Calculated properties

monoclinic BiTeSe (C2/m, monoclinic) by r²SCAN+rVV10 shifted to the HSE06 gap -> index of refraction at 589 nm for light polarized 9° from the c-axis 3.80, n(589 nm) nearly ⊥ bc 4.34, RI at 589 nm (along b) 4.82